Calculated properties

With HSE06 on r2SCAN geometries, we obtain for an O atom (bonded to 1 In and 2 Ga; 3.73 Å from the defect) at an O vacancy holding two H (charge +2; as one H on metal and a hydroxyl; the missing O was bonded to 2 Ga and 2 Zn; nearest metals Ga at 1.8 Å, Ga at 1.9 Å, Zn at 2.6 Å, Zn at 3.4 Å and Zn at 3.6 Å) in a-InGaZnO<sub>4</sub> (low density, 5.24 g/cc) (remark: such values missed their lab check; a learned potential made the glass; includes a lasting rearrangement of the glass) a quadrupole coupling C_Q of ¹⁷O of 5.60 MHz.